## α-cristobalite SiO2(101) with 4.9 single silanols per nm², band of the symmetric Ga-C stretch of CH3 bonded to Ga (mixed with the Ga-O stretch of O bonded to Ga and Si; motion of the slab's own bonds; 2 modes per cell) at the reacting site after the step O-SiMe3* + GaMe3 → O-GaMe2* + SiMe4 (earlier: SiMe3(NMe2) binds at O-H and loses NMe2 as HNMe2), 1.6 nm² cell
r²SCAN+rVV10 results
remark: such values missed their lab check in r2SCAN+rVV10; the product may have lower forms; less sure, as it couples to atoms that were held
intensity-weighted average harmonic wavenumber: 552 cm-1
harmonic band position after H → D exchange: 519 cm-1